First-principles data

Q: What does HSE06 give for a Ni<sub>Cu</sub> center in monoclinic CuFeCoGe<sub>2</sub> (P2/c) (1 of 6 replaced)?
A: The N(E) within ~0.4 eV of E<sub>F</sub> is 0.279 states/eV per atom.